Simulation summary

Calculations on Ca3MoN3 [P63/m] with r²SCAN yield a resistivity–mean free path product along the worst axis of 85.7 ×10⁻¹⁶ Ω m² and a degree of spin polarization of the current of 64 %.